Q: What does DFT-r2SCAN give for La₄Sb₃Bi in I4/mmm, tetragonal?
A: The ΔH_f is -1.48 eV per atom.

Task: estimate the DFT-PBEsol result for Sr₂Ca₄SeTe₅ in C2/m, monoclinic.
Answer: ΔH_f -1.72 eV per atom

Q: What does DFT-PBEsol give for BeCu₂SiTe₄ in I4̄2m, tetragonal?
A: The ΔH_f is -0.10 eV per atom.

Q: What does optB88-vdW give for Nb2Co3Al in P63/mmc (remark: doubtful: it includes the strain energy of another functional's geometry)?
A: The ΔH_f is -0.31 eV per atom.

Task: estimate the r2SCAN+D3(BJ) result for a nanosheet of Cu₂TeCl₆ in R3̄, rhombohedral (1L nanosheet).
Answer: ΔH_f -0.60 eV per atom

Q: What does vdW-DF2 give for GaVO₄ in Pnc2, orthorhombic (remark: doubtful: it includes the strain energy of another functional's geometry)?
A: The ΔH_f is -2.27 eV per atom.

Q: What does r2SCAN+D3(BJ) give for Zr2O2TeS in Imma?
A: The ΔH_f is -2.61 eV per atom.

Q: What does BEEF-vdW give for CsLiTlBi in R3m (remark: doubtful: it includes the strain energy of another functional's geometry)?
A: The ΔH_f is -0.35 eV per atom.

Task: estimate the DFT-PBEsol result for V₆Cu₃Ag in Amm2, orthorhombic (remark: doubtful: it relaxed to a cell whose proportions differ from the given one's by over 8%).
Answer: ΔH_f 0.07 eV per atom

Q: What does DFT-r2SCAN give for Cs2GeBr3Cl2I in Cm?
A: The ΔH_f is -1.43 eV per atom.

Q: What does DFT-HSE06 give for Ba₂NH in P3̄m1, trigonal?
A: The ΔH_f is -0.56 eV per atom.

Task: estimate the DFT-HSE06 result for Ag₂HgSnS₂Se₂ in C2, monoclinic.
Answer: ΔH_f -0.33 eV per atom